Simulation summary

With MS1, we obtain for a (10-11)-oriented surface of rhombohedral RbBS2 (#167) (slab thickness = 11.2 Å) an ionization energy of 5.13 eV.
With HSE06, we obtain for a (100)-oriented surface of monoclinic In2Al3N5 (#5) (slab thickness = 7.3 Å) a theoretical smallest direct gap of 1.591 eV.